Calculations on C29H23OP (Cc) with DD-r²SCANH yield a theoretical bandgap of 5.97 eV. Calculations on Ag7Au (C2/m) with HSE06 yield a theoretical bandgap of 0.00 eV. Calculations on Ga7N5P2 (I-4m2) (ε_[001] = +1%, uniaxial) with PBEsol yield a theoretical bandgap of 0.00 eV. Calculations on Mn5CoIn6 (Immm) with HSE06 yield a theoretical bandgap of 0.00 eV. Calculations on Li3AsSSe3 (Cm) (Cm configuration, 50% heteroatomic pairs) with HSE12 yield a theoretical bandgap of 2.89 eV. Measurements on unstrained InSe (γ, R3m) find a band gap of 1.25 eV (single crystal, 298 K, PL peak energy, exfoliated multilayer flake about 20 nm thick, photoluminescence). With HSE06+D3, we obtain for rhombohedral InSe (-2.4% (10-10) biaxial strain) a theoretical bandgap of 1.16 eV. Calculations on Ir4As4Te3Se (R3) with B3PW91 yield a theoretical bandgap of 1.92 eV. Calculations on PbCd3Te4 (R3m) (at the lattice parameters of PbZn3Te4) with LAK yield a theoretical bandgap of 1.04 eV.